Crystal  Space group  Theory  Remark  Formation energy [eV/atom]  experiment
BeRbSb  #194  hybrid DFT (HSE06)  -  -0.28  -
Ta2W2Ru  I4/mmm  r²SCAN+rVV10  doubtful: it includes the strain energy of another functional's geometry  -0.23  -
Mo$_{4}$N$_{4}$Ta  #87  hybrid DFT (HSE06)  doubtful: it includes the strain energy of another functional's geometry  -0.41  -
HfO$_{10}$SnZr$_{3}$  #160  MACE-MPA-0 (machine-learned potential)  -  -3.12  -
As$_{2}$Ga$_{2}$In$_{3}$Sb$_{3}$  #8  DFT (r2SCAN)  -  -0.28  -
NbTaW$_{5}$  #42  MACE-MPA-0 (machine-learned potential)  -  -0.06  -
Be$_{3}$Se$_{3}$Te$_{4}$Zn$_{4}$  #160  DFT (PBEsol)  -  -0.49  -
GaN$_{2}$Y  #164  MACE-MPA-0+D3(BJ) (machine-learned potential)  -  -0.93  -
Al$_{2}$Ge$_{2}$Te$_{7}$  #12  DFT (PBEsol)  -  -0.03  -
Cd$_{2}$Hg$_{5}$S$_{7}$  #160  DFT (r2SCAN)  -  -0.36  -
C$_{2}$Y$_{3}$  #166  DFT (PBEsol)  -  -0.32  -
AgAu$_{2}$CaIn$_{3}$Y$_{2}$  #44  r²SCAN+rVV10+SOC  doubtful: it includes the strain energy of another functional's geometry  -0.75  -
half-Heusler AuDyPb  -  MS-B86bl  -  -0.68  -
W3S2  I4/mmm  rVV10  -  -0.07  -
AlRh$_{2}$W  #123  DFT (r2SCAN)  -  -0.64  -
Sr2Au6In  Fm-3m  MS2  doubtful: it includes the strain energy of another functional's geometry  -0.45  -
Ce$_{3}$Te$_{4}$  #220  DFT (PBEsol)  -  -1.36  formation enthalpy = -1140 kJ/mol, or -1.69 eV/atom (calorimetry)
HfS$_{6}$SnTa  #156  HSE06+D3(BJ)  doubtful: it includes the strain energy of another functional's geometry  -1.18  -
TiSn2PtSe8  P2/m  DFT (LDA)  doubtful: it includes the strain energy of another functional's geometry  -0.48  -
La5TiSe4  I4/m  DFT (r2SCAN)  -  -1.59  -
Cu2Mo2O7  P-1  DFT (r2SCAN)  -  -1.64  -
Ag$_{8}$V  #139  rSCAN  doubtful: it includes the strain energy of another functional's geometry  0.12  -
AsCa$_{2}$Ni$_{3}$  #166  PET-OMat-S (machine-learned potential)  -  -0.39  -
perovskite potassium magnesium fluoride  -  TPSS  -  -3.29  -
Mo$_{3}$NiZr$_{2}$  #166  hybrid DFT (HSE06)  -  -0.08  -
BaIrRhSn$_{2}$  #129  DFT (LDA)  doubtful: it includes the strain energy of another functional's geometry  -0.52  -
La2NiCu  Fm-3m  DFT (PBEsol)  -  -0.13  -
HgSeSn  #129  DFT (LDA)  doubtful: it includes the strain energy of another functional's geometry  -0.27  -
CaH$_{6}$OsSr  #216  DFT (r2SCAN)  -  -0.68  -
AgNiSn$_{2}$  #11  PET-OMat-S (machine-learned potential)  doubtful: it relaxed to a cell whose proportions differ from the given one's by over 8%  -0.02  -
Pt$_{5}$Si  #189  AM05  doubtful: it includes the strain energy of another functional's geometry  -0.19  -
HgZnSeTe  Cc  DFT (PBEsol)  -  -0.34  -